First-principles data

| crystal | symmetry | method | result |
|---|---|---|---|
| Rh7Ir5 | Cmmm | DFT-r2SCAN | reflectance (450 nm) 78 %; reflectance (550 nm) 80 %; reflectance (633 nm) 80 %; reflectance (650 nm) 80 % |
| K3Na3NiF8 | R-3m | r2SCAN+U | formation energy -2.82 eV per atom |